Simulation summary

LaLu2Cu in P4mm, No. 99; PBEsol; average volume per atom: 25.2 Å3/atom
SrRh2GeP in I4mm; PET-OMAD-S (machine-learned potential); enthalpy of formation: -0.92 eV atom⁻¹
Lu2Cl3I3 in P-6, No. 174, at the lattice parameters of La2Cl3I3; r2SCAN; min. optical phonon freq. at Γ (imag. as negative): -48.48 cm⁻¹; mean electronic dielectric constant ε_∞: 4.295; n_∞ (orientational average): 2.072; n_e − n_o: 0.102
Zr7NbPd2 in Amm2, No. 38; WC (remark: doubtful: it includes the strain energy of another functional's geometry); enthalpy of formation: -0.26 eV atom⁻¹
Sc3AgAl2 in P4/mmm, on the lattice of Sc3CuAl2; HSE06; computed VBM–CBM gap: 0.00 eV
Al2SSe2 in Cc, No. 9, under biaxial strain of +2% in the (010) plane; PET-MAD-S 1.6 (machine-learned potential); ΔE vs. the undeformed cell: 4.352 meV per atom; average in-plane stress (σ_xx + σ_yy)/2 (tensile > 0): 1.399 GPa
Ca2Zn3CdSe4Te2 in P1, No. 1; r2SCAN; enthalpy of formation: -1.10 eV atom⁻¹
Cd5STe4 in R3m, No. 160, under uniaxial strain of +1.6% in the [1-100] direction, other dimensions fixed; Stillinger-Weber (force field); ΔE vs. the undeformed cell: 1.972 meV per atom; longitudinal stress in uniaxial tension (+) or compression (−): 1.238 GPa
SrAu2O2 in I41/amd; SevenNet-l3i5 (machine-learned potential); average volume per atom: 17.9 Å3/atom
AgNi2AlO4 in I-42m, No. 121; BEEF-vdW; min. optical phonon freq. at Γ (imag. as negative): 75.59 cm⁻¹
Mg2Ni3In in R-3m; r2SCAN; phonon-limited basal-plane resistivity at room temperature: 28.73 μΩ-cm; phonon-limited resistivity along the c axis at room temperature: 13.15 μΩ-cm; λ_e-ph: 0.243; electronic mean free path ℓ at room temperature: 8.270 nm
TiAuNiAl in F-43m; optB88-vdW; enthalpy of formation: -0.49 eV atom⁻¹
NaLiBe2Sb2 in P-3m1, No. 164; PBEsol; min. optical phonon freq. at Γ (imag. as negative): 50.60 cm⁻¹; mean electronic dielectric constant ε_∞: 10.82; n_∞ (orientational average): 3.289
Pb2CdS3 in Immm, No. 71, under biaxial strain of +4.5% in the (001) plane; HSE06; min. optical phonon freq. at Γ (imag. as negative): -95.79 cm⁻¹
La2InGa3Al4 in Amm2, No. 38; PBEsol; computed VBM–CBM gap: 0.00 eV
SrAuZn2Ge in I4mm, No. 107; PBEsol; min. optical phonon freq. at Γ (imag. as negative): 65.80 cm⁻¹; phonon-limited basal-plane resistivity at room temperature: 16.38 μΩ-cm; phonon-limited resistivity along the c axis at room temperature: 9.325 μΩ-cm; λ_e-ph: 0.336; electronic mean free path ℓ at room temperature: 11.93 nm
In3AlSb4 in Pm, on the lattice of Ga3AlSb4; HSE06; computed lowest direct bandgap: 1.260 eV
Ba4TlIn3Sb4 in Cm, No. 8; r2SCAN; average volume per atom: 38.2 Å3/atom
Cd2OSe in Fdd2, No. 43, at the lattice parameters of Mn2OSe; HSE06; computed lowest direct bandgap: 1.319 eV
PtSe2Br6 in P-1; rev-vdW-DF2; enthalpy of formation: -0.39 eV atom⁻¹
Cs2KCuF6 in Fm-3m, No. 225; SCAN; maximum atom-resolved spin moment: 1.200 Bohr magnetons
Ga3AlN3Sb in R3m, No. 160; r2SCAN; ρ_calc: 5.611 g/cm³; average distance from each atom to its closest neighbor: 2.053 Å; lattice constant a: 6.901 Å; lattice constant c: 8.610 Å; mean bond length between the Sb site and its 4 nearest neighbours: 2.418 Å
RhPt in P4/nmm, No. 129; HSE12; computed VBM–CBM gap: 0.00 eV
Sn2Ge3 in R3m; HSE06; average volume per atom: 27.6 Å3/atom